Calculated properties

| crystal | system | theory | remark | result |
|---|---|---|---|---|
| OH/H-terminated Si(100)-(2×1) (one of each per dimer, all OH on the same side of the dimer row) | F atom (in a molecule with no bond to the surface; bonded to H; accepting an H bond from O, donating an H bond to O) of intact adsorbed HF, adsorbate coverage of 0.85 per nm² | r2SCAN ΔSCF on r2SCAN+rVV10 geometries | not checked against measurements; the surface is metastable, as it has a lower form | F 1s binding energy shift relative to F bonded to H in gas-phase HF -3.40 eV; ΔBE_initial(F 1s) vs. F bonded to H in HF(g) -0.81 eV; final-state effect on the F 1s core-electron binding energy shift from F bonded to H in gaseous HF -2.59 eV |
| bare, unpassivated (001) surface of the C54 polymorph of TiSi$_{2}$ | F atom (bonded to Ti of the surface; one of 3 alike) of reacted hexafluorobutadiene (split into C4F3 (on Si and Ti) and 3 × F (on Ti)), adsorbate coverage of 0.64 per nm² | PBEsol ΔSCF on r2SCAN+rVV10 geometries | not checked against measurements; the thin slab distorts; the surface is metastable, as it has a lower form; other products may be lower | ΔE$_{B}$(F 1s) + Φ(adsorbate-free surface), relative to the average over 6 F bonded to C in gaseous C$_{4}$F$_{6}$ -6.94 eV |
| bare anatase TiO2(101) | F atom (bonded to C, and to Ti of the surface; one of 2 alike) of intact adsorbed hexafluorobutadiene, coverage 0.86 per nm² | PBEsol ΔSCF on r2SCAN+rVV10 geometries | not checked against measurements; at best metastable, as a reacted form is lower | F 1s core-level shift vs. gas-phase C$_{4}$F$_{6}$ (F bonded to C, F–C bond length 1.35 Å) -0.51 eV |
| clean Mo(110) | F atom (bonded to Si) of intact adsorbed SiF2, adsorbate coverage of 0.89 per nm² | RPBE ΔSCF on r2SCAN+rVV10 geometries | not checked against measurements | F 1s BE shift (after adding the work function of the surface without adsorbates, reference: F attached to Si in SiF$_{2}$ vapor) -3.24 eV |
| clean W(110) | F atom (bonded to W; F-W 1.84 Å; one of 2 alike) of intact adsorbed WF6, adsorbate coverage of 0.88 per nm² | r2SCAN ΔSCF on r2SCAN+rVV10 geometries | not checked against measurements; at best metastable, as a reacted form is lower | F 1s BE shift (after adding the work function of the surface without adsorbates, reference: F attached to W in WF$_{6}$ vapor) -3.77 eV; F 1s BE shift, initial-state part (adsorbate-free surface WF added, reference: F bonded to W in gas-phase WF$_{6}$) -0.91 eV; F 1s BE shift due to final-state effects, referenced to F bound to W in WF$_{6}$ vapor (WF of the adsorbate-free surface added to the BE) -2.86 eV |
| β-Si$_{3}$N$_{4}$ (10$\bar{1}$0) facet functionalized with NH$_{2}$ at 4.5/nm² and NH at 4.5/nm² | F atom (bonded to W; one of 6 alike) of intact adsorbed WF6, adsorbate coverage of 0.76 per nm² | HSE06 ΔSCF on r2SCAN+rVV10 geometries | not checked against measurements; a bond of the surface opens; less sure, as electrons probably drifted into a level that the hole pulls down | F 1s binding energy shift relative to F bonded to W in gas-phase WF$_{6}$ -4.56 eV |
| bare, unpassivated (001) surface of the monoclinic polymorph of HfO$_{2}$ | F atom (bonded to Hf of the surface) of reacted MoF6 (split into F4Mo (on Hf and O) and 2 × F (on Hf)), adsorbate coverage of 0.95 per nm² | PBEsol ΔSCF on r2SCAN+rVV10 geometries | not checked against measurements; the surface is metastable, as it has a lower form; other products may be lower | F 1s binding energy shift relative to F bonded to Mo in gas-phase MoF$_{6}$ -3.35 eV |
| hydroxylated ($\bar{1}$11) surface of monoclinic ZrO$_{2}$ with 4.5 bridging OH groups per nm² | F atom (bonded to Hf; one of 2 alike) of intact adsorbed HfF4, adsorbate coverage of 0.75 per nm² | PBEsol ΔSCF on r2SCAN+rVV10 geometries | not checked against measurements; a bond of the surface opens | F 1s binding energy shift relative to F bonded to Hf in gas-phase HfF$_{4}$ -3.03 eV |